First-principles data

| Formula | Symmetry | Method | avg. NN distance at the V site (7 neighbors) [Å] |
|---|---|---|---|
| Hf2V2Si3Ge | Pm | PBEsol | 2.656 |
| HfZrV2Si4 | Pm | LDA | 2.512 |